DD-r²SCAN predicts that Rh on Hf's site in monoclinic HfO2 (P21/c) (net spin 1 μB at charge -4 and 0 μB at charge -5) (remark: one charge is never the lowest (negative U)) has a charge-state transition level (5−/4−) referenced to the VBM of 5.66 eV and a charge-state transition level (5−/4−) under the CBM of 0.92 eV.
transition-state theory on r²SCAN+rVV10 (no better than guessing on published processes) gives the initial uptake of MoO2Br2 with no inhibitor on non-crystalline MoO3 bearing 4.1 surface OH per nm² as a stand-in for the native oxide of Mo metal in comparison with non-crystalline SiO2 bearing 4.1 surface OH per nm² (under 10 Pa of precursor) (remark: this method missed its lab check on sticking probabilities; first steps on ideal surfaces, not a film's selectivity; one patch of a glass that a learned potential made; the limits are for a further step that takes 1 s or no time; the slab has a lower form; this approach missed its lab check on selectivity; uptake on oxidised Mo is rough) a lower-bound estimate of the decadic logarithm of the uptake-rate ratio of oxidised Mo to SiO2 at 250 °C of -4.0, a lower-bound estimate of the decadic logarithm of the uptake-rate ratio of oxidised Mo to SiO2 at 400 °C of -3.0, a lower-bound estimate of the decadic logarithm of the uptake-rate ratio of oxidised Mo to SiO2 at 550 °C of -2.4, an upper bound of the log10 uptake-rate ratio of oxidised Mo to SiO2 at 250 °C of 2.8, an upper bound of the log10 uptake-rate ratio of oxidised Mo to SiO2 at 400 °C of 2.2 and an upper bound of the log10 uptake-rate ratio of oxidised Mo to SiO2 at 550 °C of 1.9.
r²SCAN+rVV10 gives a C atom (in C2H3O2; bonded to 3 H and C) of reacted acetic acid (split into C2H3O2 (on Si) and H (on O)) on dehydrated amorphous SiO2 with strained, exposed Si sites and 1.4 free OH/nm² (surface coverage 0.69 nm⁻²) (remark: one small patch, and a learned potential made the glass; the surface is metastable, as it has a lower form; other products may be lower) a C-H bond distance of 1.09 Å, a C-C bond distance of 1.49 Å and a vertical distance above the highest heavy atom of the adsorbate-free surface of 2.4 Å.
rev-vdW-DF2//r²SCAN+rVV10 predicts that the reaction SiMe3* → SiMe2* + Me* (further dissociation; following SiMe3(NMe2) → SiMe3* + NMe2*; the grafted Si is bonded to three Mo of the surface) on adsorbate-free Mo(110) (periodic surface cell, 1.12 nm²) (remark: not checked against measurements) has an activation energy of 0.49 eV and a reverse barrier of 0.42 eV.
ωB97M-V/SMD//B3LYP-D4 gives the first transition state in the aqueous cleavage of the Si-Si bond of Si(OSiH3)2(SiH3)-SiH3 (a cluster model of silicon under its native oxide) by OH⁻ (3 further explicit waters, etchant at 1 mol/L, associative path; at this point: Si-O forms and H transfer) a Wiberg index of the scissile Si–Si bond to the leaving group of 0.93, an IAO partial charge of the central Si of 1.06 e, a partial charge on the leaving silicon from intrinsic atomic orbital analysis of 0.34 e and a WBI of the forming Si–O bond of 0.09.
RPBE//rev-vdW-DF2 predicts that the transfer of one CH3CH(CH2)CH3 ligand from adsorbed Al(CH3CH(CH2)CH3)2 to the Al/Ir-terminated IrAl(110) surface to leave adsorbed Al(CH3CH(CH2)CH3) has an activation energy from the adsorbed reactant of 0.36 eV.
r²SCAN with semicore states predicts that a Zn atom (bonded to 4 O at 1.89 to 2.19 Å) in a-InGaZnO4 obtained at a quenching rate of 3 K ps⁻¹ (melt-quench model no. 3, without defects) (remark: such values missed their lab check; a learned potential made the glass) has a ⁶⁷Zn quadrupole coupling constant (C_Q) of 29.1 MHz.
r²SCAN+rVV10 gives the etch step *RuO3 + *F → RuO3F(g) (the Ru is an adatom, and takes F from the terrace) on Ru(0001) with a terrace F coverage of 1.0 nm⁻² (1.01 nm^2 surface supercell) (remark: not checked against measurements; a structure isn't fully relaxed) a ΔE_reaction (product adsorbed, most stable form found) of 0.33 eV.
harmonic transition-state theory on rev-vdW-DF2 gives the reaction Co(tmeda)Cl2* + H* → Co(tmeda)Cl* + HCl* on Co/Si-terminated CoSi(100) (tmeda: tetramethylethylenediamine) (remark: this method missed its lab check on barriers; the barrier may be far too high, as the path may not begin at the reactant's lowest pose; probably too high; only an estimate, as no saddle converged) a log₁₀(k_1/s⁻¹), forward step, per site with θ = 1 for each adsorbed reactant, T = 200 °C of -0.9, a log₁₀(k_1/s⁻¹), forward step, per site with θ = 1 for each adsorbed reactant, T = 300 °C of 2.0, a log₁₀(k_1/s⁻¹), forward step, per site with θ = 1 for each adsorbed reactant, T = 400 °C of 4.0 and a log10(k_rev/s⁻¹) at 300 °C, per site at unit coverages of 11.0.
r²SCAN + T-matrix and Boltzmann transport gives a Cu substitutional on Ga (CuGa) in β-gallium sesquioxide (oct. Ga site, uncharged, 2 unpaired e⁻, defect conc. 1E20/cm³, direction-averaged) (remark: this method missed its lab check; leaves out scattering by the defect's spin or reorientation) a lattice thermal conductivity at 300 K with defect scattering from the mass difference only of 18.7 W/m·K and a κ_L (300 K, defect IFC perturbation only) of 18.3 W/m·K.
ωB97M-V/SMD//B3LYP-D4 predicts that the second transition state in the aqueous cleavage of the Si-O bond of SiH3-OH by HF with H3O⁺ (3 further explicit waters, etchant at 1 mol/L, its parts already together, associative path; at this point: Si-O breaks and H transfer) has a Si-O Wiberg bond order (bond to the leaving group) of 0.19, an IAO partial charge of the central Si of 1.07 e and a partial charge on the leaving oxygen from intrinsic atomic orbital analysis of -0.70 e.
r²SCAN+rVV10 predicts that a free-standing (101) film of 8 cation layers cut from polar orthorhombic (Pca21) Hf0.5Zr0.5O2 (polar axis c, Hf and Zr in alternate planes, 1×2 cell, with 3 × (OH⁻ added on the positive face and H⁺ added on the negative face) per 74 Å² cell) (remark: not checked against measurements) has an average M–O_2c bond length on the negative polar face of 2.04 Å, a ⟨q_Bader⟩ of O bound to 2 cations at the P− face of -1.30 e, an average M–O_3c bond length on the negative polar face of 2.15 Å, a ⟨q_Bader⟩ of O bound to 3 cations at the P− face of -1.32 e, an average bond length of OH coordinated to 2 cations on the negatively polarized surface of 2.22 Å and an average Bader charge q_B of OH bridging 2 cations on the negatively polarised face of -0.71 e.
ωB97M-V/C-PCM//B3LYP-D4 with no outer waters predicts that ligand substitution in water (C7H3NO4²⁻ + [Al(H2O)6]³⁺ ⇌ [Al(C7H3NO4)(H2O)3]⁺ + 3 H2O) (ligand, in any protonation state: dipicolinate) (remark: the same calculation in ωB97M-V/SMD missed its lab check) has a log K for binding at 25 °C of 41.0.
r²SCAN (VASP) predicts that Pb on Si's site at the intrinsic stacking fault on (111) in SiC (F-43m) (charge 0) has a Bader charge on Pb at the site closest to the fault plane of 1.1 e, a minimum Pb–C separation for the site nearest the fault plane of 2.149 Å, an off-site shift Δr(Pb) at the site closest to the fault of 0.03 Å, a net atomic charge of Pb from Bader analysis, far from the fault of 1.1 e, a distance from Pb to its nearest C neighbor in the bulk-like region far from the fault of 2.149 Å and a Pb off-site displacement (far from the fault plane) of 0.00 Å.
harmonic transition-state theory on rev-vdW-DF2 predicts that breakup of surface-bound O2 into 2 adsorbed O on NbSi2(10-12) terminated by Si (remark: this method missed its lab check on barriers; the surface itself rearranges; it probably has a faster way to split; no saddle, as the path falls straight to the products) has a log10(k_rev/s⁻¹) at 300 °C, per site at unit coverages of -31.2.
r²SCAN with HSE06 band edges predicts that a Zr substitutional on Nb (ZrNb) in B-diniobium pentoxide (each chemical potential set to the energy per atom of the pure element) (remark: not checked against measurements) has a formation energy with the Fermi level at midgap of -0.62 eV and a favoured charge state with the Fermi energy at the middle of the band gap of -1 e.
PBE0-D3(BJ)//ωB97X-D3(BJ) gives the gas-phase dissociative ionization e⁻ + InCl2(OtBu) → InCl2⁺ + OtBu + 2 e⁻ (remark: not checked against measurements) a reaction threshold energy from thermochemistry at 0 K of 10.99 eV.
PBEsol on r²SCAN geometries gives slip by 1/6[11-2] on (111) in InP (F-43m) (in the glide set, under 2% tensile biaxial strain in the plane) (remark: not checked against measurements) an unstable stacking fault energy γ_usf with relaxation only normal to the slip plane of 1025 mJ/m² and a generalized stacking fault energy (GSFE) at the end of the slip path, relaxed only normal to the fault plane of 25.2 mJ/m².
r²SCAN on HSE06 geometries gives Al on Si's site next to a vacancy of Si in diamond cubic Si (Fd-3m) (charge -1, spin 1, about D3d symmetry, nucleus: Al with 6 Si at 2.74 to 2.76 Å, part of the defect, 2.74 Å from the atom with the most spin) (remark: the ground state is unsure; the isotropic part lacks core polarization) a ²⁷Al Fermi contact coupling A_iso of -64.0 MHz and a ²⁷Al dipolar hyperfine coupling b (A_∥ = a_iso + 2b) of 0.58 MHz.
r²SCAN+rVV10//rev-vdW-DF2 predicts that the elementary step SiH3Cl* → SiH2Cl* + H* on Si-terminated MoSi2(10-11) (hexagonal phase) (remark: not checked against measurements; a pose with a barely broken bond is lower) has a reaction energy with each species adsorbed separately of -1.04 eV.
PBE0-D3(BJ)//ωB97X-D3(BJ) predicts that the gas-phase ion-pair formation e⁻ + phenol → OPh⁺ + H⁻ + e⁻ (remark: not checked against measurements) has a reaction threshold energy from thermochemistry at 0 K of 11.68 eV.
rev-vdW-DF2 gives the reaction HCHO* → HCO* + H* on Si-terminated MnP-type RhSi(011) (axes b < a < c) a length of the breaking C-H bond in the transition state of 1.59 Å, a magnitude of the imaginary vibrational wavenumber at the saddle point, slab kept rigid of 917 1/cm, a net Bader charge on the adsorbate in the activated complex of -1.12 e and a zero-point energy contribution to the forward activation barrier of -0.13 eV.
RPBE//r²SCAN+rVV10 gives the etch step *Pt + *Br → PtBr(g) (the Pt is an adatom, and takes Br from the terrace) on Pt(111) with 0.9 Br per nm² on its terrace (1.07 nm² cell) (remark: not checked against measurements; another form of the site takes a further ligand with no barrier; its electronic state is in doubt; the saddle may be that of another motion) an activation energy of 0.07 eV and a barrier for the reverse step, starting from the adsorbed products of 0.59 eV.
transition-state theory on r²SCAN+rVV10 with RPBE's prefactor gives a single Cu adatom at an A step (with a square microfacet) of fcc Co(111) (remark: this method missed its lab check on barriers; the prefactor is assumed, and may be tenfold off) a Γ_ex per path for step descent at 25 °C of 15000 s⁻¹, a Γ_ex per path for step descent at 100 °C of 610000 s⁻¹, a Γ_ex per path for step descent at 250 °C of 4.2e+07 s⁻¹ and a Γ_ex per path for step descent at 400 °C of 4.4e+08 s⁻¹.